Crystal; System; Functional; Remark; Result
first intermediate in the aqueous cleavage of the Ge-H bond of Ge(GeH3)F2-H (a cluster model of germanium) by F⁻; "3 further explicit waters, etchant at 1 mol/L, associative path; at this point: adduct"; B3LYP-D4/C-PCM; -; Ge-H distance (bond to the leaving group) 1.533 Å
intermediate in the aqueous cleavage of the Ge-H bond of Ge(GeH3)(OH)2-H (a cluster model of germanium) by HF; "3 further explicit waters, etchant at 1 mol/L, associative path; at this point: adduct"; B3LYP-D4/C-PCM; -; "Ge-H distance (bond to the leaving group) 1.535 Å; Ge-F distance (new bond) 2.098 Å; angle between the new bond and the bond to the leaving group 83 degrees"
third transition state in the aqueous cleavage of the Ge-H bond of Ge(SiH3)(OH)2-H (a cluster model of SiGe) by OH⁻; "3 further explicit waters, etchant at 1 mol/L, associative path; at this point: H transfer"; B3LYP-D4/C-PCM; -; "Ge-H distance (bond to the leaving group) 3.571 Å; magnitude of the imaginary frequency 1356 cm-1"
transition state in the aqueous oxidation of the Ge-H bond of Ge(GeH3)2(SiH3)-H (a cluster model of SiGe) by HO2⁻; "3 further explicit waters, etchant at 1 mol/L, one-step oxidation; at this point: Ge-O forms, H-O forms, Ge-H breaks and O-O breaks"; B3LYP-D4/C-PCM; -; "Ge-H distance (bond to the leaving group) 1.662 Å; magnitude of the imaginary frequency 734 cm-1; Ge-O distance (forming bond) 2.880 Å; angle between the forming bond and the bond to the leaving group 11 degrees"
gaseous GeHMe2Cl⁻; doublet, anion of: chlorodimethylgermane; ωB97X-D3(BJ); the ion is at best metastable; "Ge-H distance (center to ligand) 1.623 Å; Ge-C distance (center to ligand) 1.983 Å; Ge-Cl distance 2.748 Å; C-Ge-C angle 106 degrees; smallest C-Ge-Cl angle 91 degrees; largest C-Ge-Cl angle 92 degrees"
gaseous GeHF3⁻; doublet, anion of: trifluorogermane; ωB97X-D3(BJ); -; "Ge-H distance 1.569 Å; shortest Ge-F distance (center to ligand) 1.784 Å; longest Ge-F distance (center to ligand) 1.873 Å; smallest F-Ge-F angle 93 degrees; largest F-Ge-F angle 166 degrees; smallest F-Ge-H angle 95 degrees"
intermediate in the aqueous cleavage of the Ge-H bond of Ge(GeH3)F2-H (a cluster model of germanium) by HF; "3 further explicit waters, etchant at 1 mol/L, associative path; at this point: adduct"; B3LYP-D4/C-PCM; -; Ge-H distance (bond to the leaving group) 1.532 Å
transition state in the aqueous cleavage of the Ge-H bond of GeH(GeH3)2-H (a cluster model of germanium) by HF with acetic acid; "3 further explicit waters, etchant at 1 mol/L, its parts already together, direct path with no adduct; at this point: Ge-F forms, Ge-H breaks and 5 H transfers"; B3LYP-D4/C-PCM; -; "Ge-H distance (bond to the leaving group) 1.813 Å; magnitude of the imaginary frequency 1072 cm-1; Ge-F distance (forming bond) 2.074 Å; angle between the forming bond and the bond to the leaving group 175 degrees"
third transition state in the aqueous cleavage of the Ge-H bond of GeF3-H by HF2⁻; "3 further explicit waters, etchant at 1 mol/L, associative path; at this point: Ge-H breaks and H transfer"; B3LYP-D4/C-PCM; -; "Ge-H distance (bond to the leaving group) 1.857 Å; magnitude of the imaginary frequency 426 cm-1"
the second transition state in the aqueous oxidation of the Ge-H bond of GeH(GeH3)F-H (a cluster model of germanium) by peracetic acid; "3 further explicit waters, etchant at 1 mol/L, multistep oxidation; at this point: Ge-O forms, H-O forms, Ge-H breaks and O-O breaks"; B3LYP-D4/C-PCM; -; "Ge-H distance (bond to the leaving group) 1.630 Å; magnitude of the imaginary frequency 783 cm-1; Ge-O distance (forming bond) 3.010 Å; angle between the forming bond and the bond to the leaving group 5 degrees"
second transition state in the aqueous oxidation of the Ge-H bond of Ge(GeH3)F2-H (a cluster model of germanium) by H2O2; "3 further explicit waters, etchant at 1 mol/L, multistep oxidation; at this point: H-O forms, Ge-H breaks and O-O breaks"; B3LYP-D4/C-PCM; -; "Ge-H distance (bond to the leaving group) 1.617 Å; magnitude of the imaginary frequency 738 cm-1"
the first transition state in the aqueous oxidation of the Ge-H bond of GeH(GeH3)F-H (a cluster model of germanium) by HO2⁻; "3 further explicit waters, etchant at 1 mol/L, multistep oxidation; at this point: Ge-O forms and 2 H transfers"; B3LYP-D4/C-PCM; -; "Ge-H distance (bond to the leaving group) 1.535 Å; magnitude of the imaginary frequency 738 cm-1; Ge-O distance (forming bond) 2.486 Å; angle between the forming bond and the bond to the leaving group 80 degrees"
transition state in the aqueous oxidation of the Ge-H bond of GeH3-H by peracetic acid; "3 further explicit waters, etchant at 1 mol/L, one-step oxidation; at this point: Ge-O forms, H-O forms, Ge-H breaks and O-O breaks"; B3LYP-D4/C-PCM; -; "Ge-H distance (bond to the leaving group) 1.643 Å; magnitude of the imaginary frequency 809 cm-1; Ge-O distance (forming bond) 2.975 Å; angle between the forming bond and the bond to the leaving group 7 degrees"
transition state in the aqueous cleavage of the Ge-H bond of GeH(SiH3)(OH)-H (a cluster model of SiGe) by water; "3 further explicit waters, in pure water, direct path with no adduct; at this point: Ge-O forms, Ge-H breaks and 3 H transfers"; B3LYP-D4/C-PCM; -; "Ge-H distance (bond to the leaving group) 1.807 Å; magnitude of the imaginary frequency 740 cm-1; Ge-O distance (forming bond) 1.866 Å; angle between the forming bond and the bond to the leaving group 84 degrees"
the first intermediate in the aqueous oxidation of the Ge-H bond of GeF3-H by peracetic acid; "3 further explicit waters, etchant at 1 mol/L, multistep oxidation; at this point: adduct"; B3LYP-D4/C-PCM; -; "Ge-H distance (bond to the leaving group) 1.520 Å; Ge-O distance (new bond) 1.869 Å; angle between the new bond and the bond to the leaving group 123 degrees"
transition state in the aqueous cleavage of the Ge-H bond of GeH(GeH3)2-H (a cluster model of germanium) by HF2⁻; "4 further explicit waters, etchant at 1 mol/L, direct path with no adduct; at this point: Ge-F forms, Ge-H breaks and H transfer"; B3LYP-D4/C-PCM; -; "Ge-H distance (bond to the leaving group) 1.944 Å; magnitude of the imaginary frequency 535 cm-1; Ge-F distance (forming bond) 2.028 Å; angle between the forming bond and the bond to the leaving group 175 degrees"